Simulation summary

- fluorinated (-111) surface of monoclinic HfO2 with 18.3 F atoms per nm², C atom (bonded to 3 H and Al; one of 2 alike) of intact adsorbed AlMe3, coverage = 0.76/nm2: HSE06 ΔSCF on r2SCAN+rVV10 geometries (remark: its lab check passed, but had no case like this; the surface is metastable, as it has a lower form; partly dissociated, with a bond stretched by over 18%; at best metastable, as a reacted form is lower; a bond of the surface opens) C 1s binding energy (referenced to the vacuum level of the adsorbate-free surface, calibrated to one measured line) 289.74 eV
- bare β-Si3N4(0001), C atom (in C2H5; bonded to 3 H and C; one of 3 alike) of reacted AlEt3 (split into Al (on N) and 3 × C2H5 (on Si)), coverage 0.67 per nm²: HSE06 ΔSCF on r2SCAN+rVV10 geometries (remark: its lab check passed, but had no case like this; the surface is metastable, as it has a lower form; other products may be lower) C 1s binding energy (referenced to the vacuum level of the adsorbate-free surface, calibrated to one measured line) 289.76 eV
- (101) facet of SiO2 in the α-cristobalite phase capped with 4.9 OCH3 per nm², C atom (in CH3; bonded to 3 H, and to C of the surface) of reacted InMe3 (split into C2H6In (on O) and C2H6 (with CH3 from the slab, with no bond to the surface)), coverage = 0.61/nm2: r2SCAN ΔSCF on r2SCAN+rVV10 geometries (remark: its lab check passed, but had no case like this; other products may be lower) C 1s binding energy (referenced to the vacuum level of the adsorbate-free surface, calibrated to one measured line) 289.69 eV
- bare Ta(110) slab, C atom (bonded to H and 2 C, and to 2 Ta of the surface; C-C 1.45 to 1.50 Å, C-surface Ta 2.35 to 2.42 Å) of intact adsorbed pyridine, coverage = 0.81/nm2: r2SCAN ΔSCF on r2SCAN+rVV10 geometries (remark: its lab check passed, but had no case like this) EB(C 1s) (EF = 0, calibrated to one experimental line) 284.52 eV
- bare W(110), C atom (bonded to H, 2 C and Mo; C-C 1.39 to 1.42 Å, C-Mo 2.42 Å; one of 5 alike) of intact adsorbed Mo(C6H6)2, coverage 0.88 per nm²: RPBE ΔSCF on r2SCAN+rVV10 geometries (remark: its lab check passed, but had no case like this; partly dissociated, with a bond stretched by over 18%; a charge-transfer final state, so the main line may lie higher) EB(C 1s) (EF = 0, calibrated to one experimental line) 284.99 eV
- hydroxyl-covered (0001) face of alpha-Al2O3 bearing 15.3 bridged OH groups per square nanometre, C atom (in C4H10AlO; bonded to 2 H, C and Al) of the adsorbed product of the step O-AlEt2* + H2O2 → O-AlEt(OEt)* + H2O (earlier: AlEt3 monomer binds at O-H and loses Et as C2H6), coverage = 0.73/nm2: PBEsol ΔSCF on r2SCAN+rVV10 geometries (remark: its lab check passed, but had no case like this; the product may have lower forms) C 1s binding energy (referenced to the vacuum level of the adsorbate-free surface, calibrated to one measured line) 287.84 eV
- bare (100) face of TiN, C atom (in CO; bonded to O, and to Ti of the surface) of the adsorbed product of the step CoCp(CO)2 → Co(C5H5)(CO)* + CO*, coverage = 0.86/nm2: RPBE ΔSCF on r2SCAN+rVV10 geometries (remark: its lab check passed, but had no case like this; the product may have lower forms) EB(C 1s) (EF = 0, calibrated to one experimental line) 285.71 eV
- hydroxylated hexagonal La2O3(0001), with 10.0 OH per nm², C atom (bonded to 2 O and C, and to O of the surface) of intact adsorbed acetic acid, coverage 0.83 per nm²: HSE06 ΔSCF on r2SCAN+rVV10 geometries (remark: its lab check passed, but had no case like this; one of several forms of this termination; the surface is metastable, as it has a lower form; at best metastable, as a reacted form is lower; a bond of the surface opens; a little less sure, as it converged slowly) C 1s binding energy (referenced to the vacuum level of the adsorbate-free surface, calibrated to one measured line) 292.78 eV
- Si0.5Ge0.5(100) with all dimers as OH–Si–Ge–H, alternating in orientation along the row, C atom (in C2H5Zn; bonded to 3 H and C) of reacted ZnEt2 (split into C2H5Zn (on Ge and O) and C2H5 (on Si)), coverage = 0.82/nm2: HSE06 ΔSCF on r2SCAN+rVV10 geometries (remark: its lab check passed, but had no case like this; one random arrangement of the alloy; other products may be lower) C 1s binding energy (referenced to the vacuum level of the adsorbate-free surface, calibrated to one measured line) 289.60 eV
- 2×1-reconstructed Si(100) slab with both atoms of every dimer singly F-terminated, C atom (bonded to 3 H and N; C-N 1.45 Å; one of 3 alike) of intact adsorbed HfCp(NMe2)3, coverage = 0.85/nm2: PBEsol ΔSCF on r2SCAN+rVV10 geometries (remark: its lab check passed, but had no case like this; partly dissociated, with a bond stretched by over 18%; at best metastable, as a reacted form is lower) C 1s binding energy (referenced to the vacuum level of the adsorbate-free surface, calibrated to one measured line) 291.50 eV
- bare (111) face of Cu2O, C atom (bonded to O and 2 C) of intact adsorbed hexafluoroacetylacetone (enol), coverage = 0.81/nm2: PBEsol ΔSCF on r2SCAN+rVV10 geometries (remark: its lab check passed, but had no case like this; another termination may be more stable; the surface is metastable, as it has a lower form; includes a rearrangement of the slab; at best metastable, as a reacted form is lower; less sure, as electrons probably drifted into a level that the hole pulls down) C 1s binding energy (referenced to the vacuum level of the adsorbate-free surface, calibrated to one measured line) 291.45 eV
- hydroxylated m-ZrO2(-111) at a bridging OH coverage of 4.5 nm⁻², C atom (bonded to 2 C and F) of intact adsorbed hexafluorobutadiene, coverage = 0.75/nm2: r2SCAN ΔSCF on r2SCAN+rVV10 geometries (remark: its lab check passed, but had no case like this) C 1s binding energy (referenced to the vacuum level of the adsorbate-free surface, calibrated to one measured line) 291.78 eV
- a-Al2O3 between two Mo(110) contacts (6.2 extra O/nm²), added C atom (bonded to 5 Mo at 1.97 to 2.18 Å; in the electrode's outer plane) at interstitial C (in the electrode's outer plane) in a stack: PBEsol ΔSCF on r2SCAN geometries (remark: atoms' shifts narrowly missed their lab check; one small model of the interface; the stack has a lower, rebuilt form; includes a wider rearrangement of the stack; the oxide's binding energies are probably too high) C 1s core-electron binding energy (CEBE) from the Fermi level, with one-line calibration to experiment 283.01 eV
- hydroxylated β-Ga2O3(010), with 5.8 terminal OH and 5.8 bridging OH per nm², C atom (in C5H7O2; bonded to 3 H and C; 2.8 Å above the adsorbate-free surface's top heavy atom) of reacted acetylacetone (enol) (split into C5H7O2 (on Ga) and H (on O)), coverage 0.73 per nm²: HSE06 ΔSCF on r2SCAN+rVV10 geometries (remark: its lab check passed, but had no case like this; other products may be lower) C 1s binding energy (referenced to the vacuum level of the adsorbate-free surface, calibrated to one measured line) 290.72 eV
- hydroxyl-covered anatase TiO2(001) with a terminal OH density of 4.7 × 10¹⁴ cm⁻², C atom (bonded to 2 H, N and C; one of 3 alike) of intact adsorbed NEt3, coverage = 0.78/nm2: PBEsol ΔSCF on r2SCAN+rVV10 geometries (remark: the real surface's full reconstruction is left out; at best metastable, as a reacted form is lower) C 1s binding energy (referenced to the vacuum level of the adsorbate-free surface, calibrated to one measured line) 290.77 eV
- bare Mo(110), C atom (bonded to H, 2 C and Ni) of intact adsorbed NiCp2, coverage 0.89 per nm²: r2SCAN ΔSCF on r2SCAN+rVV10 geometries (remark: its lab check passed, but had no case like this; partly dissociated, with a bond stretched by over 18%; at best metastable, as a reacted form is lower) EB(C 1s) (EF = 0, calibrated to one experimental line) 284.10 eV
- bare (110) face of In0.5Ga0.5As, C atom (bonded to 3 F and C; one of 2 alike) of intact adsorbed hexafluoroacetylacetone (enol), coverage = 0.69/nm2: r2SCAN ΔSCF on r2SCAN+rVV10 geometries (remark: its lab check passed, but had no case like this; the alloy is an ordered stand-in; less sure, as electrons probably drifted into a level that the hole pulls down) C 1s binding energy (referenced to the vacuum level of the adsorbate-free surface, calibrated to one measured line) 296.67 eV
- bare Cu(111) slab, C atom (in a molecule with no bond to the surface; bonded to 2 H, C and Si) of intact adsorbed Si(nPr)Cl3, coverage = 1.14/nm2: PBEsol ΔSCF on r2SCAN+rVV10 geometries (remark: its lab check passed, but had no case like this; at best metastable, as a reacted form is lower) EB(C 1s) (EF = 0, calibrated to one experimental line) 284.53 eV
- distorted, bare (100) slab of cubic TaN, C atom (bonded to H, C and N, and to Ta of the surface; one of 2 alike) of intact adsorbed pyrrole, coverage = 0.65/nm2: PBEsol ΔSCF on r2SCAN+rVV10 geometries (remark: its lab check passed, but had no case like this; the thin slab distorts; the surface is metastable, as it has a lower form; the slab is probably too thin, so it may be 0.4 eV off) EB(C 1s) (EF = 0, calibrated to one experimental line) 285.05 eV
- Ru(0001), with a quarter layer of O in hcp hollows (2×2), C atom (bonded to 2 H, N and C; C-N 1.47 Å, C-C 1.52 Å) of intact adsorbed Hf(NEtMe)4, coverage 0.57 per nm²: PBEsol ΔSCF on r2SCAN+rVV10 geometries (remark: its lab check passed, but had no case like this) EB(C 1s) (EF = 0, calibrated to one experimental line) 285.40 eV
- bare (100) face of MgO, C atom (bonded to O and 2 C) of intact adsorbed hexafluoroacetylacetone (enol), coverage = 0.71/nm2: r2SCAN ΔSCF on r2SCAN+rVV10 geometries (remark: its lab check passed, but had no case like this; at best metastable, as a reacted form is lower; a bond of the surface opens; less sure, as electrons probably drifted into a level that the hole pulls down) C 1s binding energy (referenced to the vacuum level of the adsorbate-free surface, calibrated to one measured line) 291.30 eV
- bare Ti(0001) slab, C atom (in C5HF4O2; bonded to 2 C and O, and to Ti of the surface) of reacted hexafluoroacetylacetone (enol) (split into C5HF4O2 (on Ti), 2 × F (on Ti) and H (on Ti)), coverage = 0.84/nm2: RPBE ΔSCF on r2SCAN+rVV10 geometries (remark: its lab check passed, but had no case like this; other products may be lower) EB(C 1s) (EF = 0, calibrated to one experimental line) 286.33 eV
- bare (110) face of InAs, C atom (in C6H14N; bonded to H, N and 2 C; one of 2 alike) of the adsorbed product of the step SiH3(NiPr2) → SiH3* + NiPr2*, coverage = 0.64/nm2: r2SCAN ΔSCF on r2SCAN+rVV10 geometries (remark: its lab check passed, but had no case like this; the product may have lower forms) C 1s binding energy (referenced to the vacuum level of the adsorbate-free surface, calibrated to one measured line) 289.71 eV
- clean Ge(100)-p(2×2) with buckled dimers, C atom (in CH3O; bonded to 3 H and O) of the adsorbed product of the step MeOH → OMe* + H* (MeOH dissociates at a bond to H), coverage = 0.78/nm2: HSE06 ΔSCF on r2SCAN+rVV10 geometries (remark: the product may have lower forms) C 1s binding energy (referenced to the vacuum level of the adsorbate-free surface, calibrated to one measured line) 290.60 eV